Ca2Sn2S5 (Cmc2_1); r2SCAN+rVV10; bulk elastic modulus 25 GPa